{"formula": "β-Si3N4(0001) surface terminated with 6.0 OH nm⁻² and 6.0 NH nm⁻²", "case": "reaction C3H9Si* + H2O → C3H10OSi + H* at a full inhibitor layer of (dimethylamino)trimethylsilane (bound by SiMe3(NMe2) + H* → SiC3H9* + C2H7N; 2.0 per nm²), 1.50 nm² supercell", "xc": "r2SCAN+rVV10", "remark": "the slab has a lower form", "interatomic distance across the newly formed H–O bond in the relaxed product [angstrom]": 0.97}
{"formula": "tricarbonyl(1,3-cyclohexadiene)ruthenium adsorbed on amorphous SiO2 with 2.1 OSiMe3 and 2.1 OH per nm²", "case": "non-dissociative adsorption, θ = 0.69 nm⁻²", "xc": "r2SCAN+rVV10", "remark": "one small patch, and a learned potential made the glass; the surface is metastable, as it has a lower form", "deformation energy of the substrate [eV]": 0.05, "energy cost of distorting the adsorbate from its free geometry to its adsorbed geometry [eV]": 0.02, "adsorbate-surface interaction energy relative to the deformed fragments [eV]": -0.85, "nonlocal correlation contribution to the adsorption energy (dispersion) [eV]": -0.56}